Calculated properties

Au3Ir in Pm-3m was studied in DFT-r2SCAN, where its incompressibility equals 196 GPa.

Ga2RuNiZr8 in P422 was studied in DFT-PBEsol, where its incompressibility equals 120 GPa.